First-principles data

With GGA-PBEsol, we obtain for Sc2FeAl4Ga2 (I4/mmm) a bulk modulus of 95 GPa. Calculations on SrIrNi (#74) (+1.6% [100] uniaxial strain, lateral dimensions fixed) with r2SCAN-L yield a density of states within about 0.2 eV of the Fermi level of 0.771 states/eV per atom. With WC, we obtain for chalcopyrite cadmium tin arsenide (#122) a volume of 28 Å³/atom. Calculations on Sc4Fe (I4/m) with PET-OMat-S (machine-learned potential) yield an energy of formation of -0.1 eV/atom. Calculations on TaTi7N4 (P3m1) with GGA-PBEsol yield a volume of 12 Å³/atom. Calculations on RhNi4 (#139) (-2% biaxial strain parallel to (001)) with GGA-PBEsol yield a net moment of 0.6 μB/atom. Calculations on WRu2Al8 (C2/m) with PET-MAD-S 1.6 (machine-learned potential) yield a lowest optical phonon at the zone centre (negative if imaginary) of 93.29 cm⁻¹. With DD-PBE0, we obtain for C4H12Si (#62) (pressurized to 6 GPa) a calculated smallest direct gap of 9.669 eV. Calculations on MnRh2Al4 (#123) with r²SCAN yield a density of 5.928 g/cm³, a mean distance to the nearest neighbour of 2.539 Å, a lattice constant a of 4.171 Å, a lattice constant c of 5.936 Å and a mean distance from the Al site to its 12 nearest neighbours of 2.767 Å. With rSCAN, we obtain for K2MgC2O6 (R-3m) a volume of 12 Å³/atom. Calculations on NaIn2GaI4 (#10) with GGA-PBEsol yield a mean electron mass of 0.24 m_e. Calculations on TiNb3CN3 (#156) with PET-OMAD-S (machine-learned potential) yield a shear modulus (Hill average) of 124.4 GPa, a Young's modulus (Hill average) of 325.2 GPa, an elastic constant C11 of 418.2 GPa, an elastic constant C12 of 135.3 GPa, an elastic constant C13 of 259.0 GPa and an elastic constant C33 of 426.2 GPa. Calculations on RuBi2O6 (#12) (+0.8% biaxial strain parallel to (100)) with r²SCAN yield a density of states within about 0.4 eV of the Fermi level of 0.295 states/eV per atom, an energy relative to the unstrained cell of 1.148 meV/atom and a mean in-plane stress, positive in tension of 1.889 GPa. With EAM (force field), we obtain for MoAg2 (#71) a lowest optical phonon at the zone centre (negative if imaginary) of 86.22 cm⁻¹. Calculations on Zn2PbSe4 (#82) (lattice fixed to that of Zn2SnSe4) with HSE yield a calculated smallest direct gap of 0.873 eV. Calculations on ZrS3 (Cmcm) (at 1.5 GPa) with HSE06+D3 yield a calculated band gap of 1.8 eV. In the lab, ZrS3 (monoclinic, P21/m) at ambient pressure shows an optical gap of 2.17 eV (single crystal, optical transmission).